Calculations on the point defect $\mathrm{Ti_{La}}$ in hexagonal La$_{2}$O$_{3}$ (spin magnetic moments of 1 and 0 μB in charge states 0 and -1, respectively, metastable in charge state 0) with DD-r²SCAN (remark: the spin is unsure; a lower electronic state was found; one vibration describes it poorly; the host also self-traps holes; such values missed their lab check) yield a luminescence band width at 0 K for capture of a hole by the defect with charge -1 of 0.38 eV.